LuInSc2Tl4Se8 (C2/m) / HSE12 (remark: doubtful: it includes the strain energy of another functional's geometry) / ΔE_mix vs. P2/m LuScTl₂Se₄ and P2/m InScTl₂Se₄: 5.377 meV atom⁻¹